Calculated properties

Task: estimate the PBEsol on HSE06 geometries result for the scandium–beryllium complex (Sc_Al–Be_Al) in wurtzite aluminum nitride in P63mc, no. 186 (charge 0, spin 1/2, about C1 symmetry, nucleus: Al with 4 N at 1.87 to 1.90 Å, 1.88 Å from the atom with the most spin, the lower in isotropic coupling's size of 2 such).
Answer: ²⁷Al CQ 4.80 MHz and site spin magnetisation (Voronoi-cell integration) 0.001 electrons

Task: estimate the PBEsol on HSE06 geometries result for the zirconium–magnesium complex (Zr_Al–Mg_Al) in α-aluminium oxide in R-3c, no. 167 (charge -1, spin 1/2, about C1 symmetry, nucleus: Al with 6 O at 1.84 to 2.01 Å, 3.52 Å from the atom with the most spin).
Answer: ²⁷Al CQ -5.70 MHz and site spin magnetisation (Voronoi-cell integration) 0.005 electrons